{"formula": "Y3CeS6", "sg": "P21/m", "xc": "r2SCAN", "C44 [GPa]": 35.7, "C55 [GPa]": 35.2, "C66 [GPa]": 21.2, "C15 [GPa]": -0.4, "C25 [GPa]": -0.8, "C35 [GPa]": -9.2}
{"formula": "Pd9Mn2Te", "sg": "P4/mmm", "xc": "r2SCAN", "C11 [GPa]": 202, "C12 [GPa]": 138, "C13 [GPa]": 134, "C33 [GPa]": 188, "C44 [GPa]": 56.7, "C66 [GPa]": 68.4}
{"formula": "Ba4Zn4N", "sg": "I4/mmm", "xc": "r2SCAN", "C11 [GPa]": 41.2, "C12 [GPa]": 15.7, "C13 [GPa]": 16.1, "C33 [GPa]": 56.0, "C44 [GPa]": 12.6, "C66 [GPa]": 15.5}
{"formula": "AlNi8La3", "sg": "R3m", "xc": "r2SCAN", "remark": "elastically unstable", "C11 [GPa]": 130, "C12 [GPa]": 109, "C13 [GPa]": 83.3, "C33 [GPa]": 184, "C44 [GPa]": 9.6, "C14 [GPa]": 12.7}
{"formula": "lead tellurate", "sg": "C2/c", "xc": "r2SCAN", "C44 [GPa]": 124, "C55 [GPa]": 71.9, "C66 [GPa]": 59.1, "C15 [GPa]": -13.0, "C25 [GPa]": -0.1, "C35 [GPa]": -41.6}
{"formula": "Ga4Rh5Ca2", "sg": "Fmmm", "xc": "r2SCAN", "C11 [GPa]": 193, "C12 [GPa]": 61.1, "C13 [GPa]": 99.5, "C22 [GPa]": 143, "C23 [GPa]": 96.0, "C33 [GPa]": 190}
{"formula": "VCaO3", "sg": "P-1", "xc": "r2SCAN+U", "C11 [GPa]": 237, "C12 [GPa]": 127, "C13 [GPa]": 85.5, "C22 [GPa]": 224, "C23 [GPa]": 77.2, "C33 [GPa]": 206}
{"formula": "PdY2Ge", "sg": "Amm2", "xc": "r2SCAN", "C44 [GPa]": 26.5, "C55 [GPa]": 60.2, "C66 [GPa]": 56.7}
{"formula": "CsTe2O6", "sg": "R-3m", "xc": "r2SCAN", "C11 [GPa]": 229, "C12 [GPa]": 63.5, "C13 [GPa]": 63.9, "C33 [GPa]": 204, "C44 [GPa]": 67.7, "C14 [GPa]": 8.5}
{"formula": "AlYTe3", "sg": "Ama2", "xc": "r2SCAN+rVV10", "remark": "elastically unstable", "C11 [GPa]": 63.1, "C12 [GPa]": 9.7, "C13 [GPa]": 13.8, "C22 [GPa]": 20.1, "C23 [GPa]": 4.5, "C33 [GPa]": 53.7}
{"formula": "NbScGe", "sg": "P4/nmm", "xc": "r2SCAN", "C11 [GPa]": 151, "C12 [GPa]": 141, "C13 [GPa]": 65.2, "C33 [GPa]": 235, "C44 [GPa]": 65.9, "C66 [GPa]": 113}
{"formula": "Ru4NbHf3", "sg": "Pmmm", "xc": "r2SCAN", "C44 [GPa]": 119, "C55 [GPa]": 84.4, "C66 [GPa]": 83.6}
{"formula": "Pd5MgYP2", "sg": "P4/mmm", "xc": "r2SCAN", "C11 [GPa]": 214, "C12 [GPa]": 89.6, "C13 [GPa]": 123, "C33 [GPa]": 210, "C44 [GPa]": 72.3, "C66 [GPa]": 54.1}
{"formula": "CuMg3", "sg": "Pnma", "xc": "r2SCAN", "C44 [GPa]": 33.5, "C55 [GPa]": 21.3, "C66 [GPa]": 36.1}
{"formula": "MgPTe3", "sg": "C2/m", "xc": "r2SCAN+rVV10", "C11 [GPa]": 69.0, "C12 [GPa]": 18.4, "C13 [GPa]": 6.4, "C22 [GPa]": 69.2, "C23 [GPa]": 6.9, "C33 [GPa]": 28.9}
{"formula": "AlGa2CuIr2Ti3", "sg": "Amm2", "xc": "r2SCAN", "C11 [GPa]": 273, "C12 [GPa]": 111, "C13 [GPa]": 123, "C22 [GPa]": 318, "C23 [GPa]": 123, "C33 [GPa]": 304}
{"formula": "Bi2ZrSc3", "sg": "P-4m2", "xc": "r2SCAN", "C11 [GPa]": 107, "C12 [GPa]": 60.2, "C13 [GPa]": 50.1, "C33 [GPa]": 137, "C44 [GPa]": 31.3, "C66 [GPa]": 64.1}
{"formula": "Cr3WP6O24", "sg": "P1", "xc": "r2SCAN+U", "C11 [GPa]": 131, "C12 [GPa]": 12.9, "C13 [GPa]": 44.1, "C22 [GPa]": 131, "C23 [GPa]": 40.8, "C33 [GPa]": 95.0}
{"formula": "SnIn2AgSr", "sg": "I4mm", "xc": "r2SCAN", "C11 [GPa]": 71.4, "C12 [GPa]": 39.6, "C13 [GPa]": 31.1, "C33 [GPa]": 102, "C44 [GPa]": 24.0, "C66 [GPa]": 24.5}
{"formula": "BaAu3Si2", "sg": "C2/m", "xc": "r2SCAN", "C11 [GPa]": 95.8, "C12 [GPa]": 37.6, "C13 [GPa]": 64.3, "C22 [GPa]": 140, "C23 [GPa]": 77.4, "C33 [GPa]": 159}
{"formula": "ZnCo6Sc12", "sg": "Im-3", "xc": "r2SCAN", "C11 [GPa]": 105, "C12 [GPa]": 56.3, "C44 [GPa]": 38.9}
{"formula": "CuPt4Ni5", "sg": "C2/m", "xc": "r2SCAN", "C46 [GPa]": 8.9}
{"formula": "TiCr2ZnO6", "sg": "R3", "xc": "r2SCAN+U", "C15 [GPa]": -4.5}
{"formula": "Rh2PdTe6", "sg": "C2/m", "xc": "r2SCAN+rVV10", "C46 [GPa]": 4.8}